Computed values

Compound	Symmetry	Theory	Computed energy gap [eV]
rubidium potassium phosphide Rb2KP	P6_3/mmc	HSE06	0.60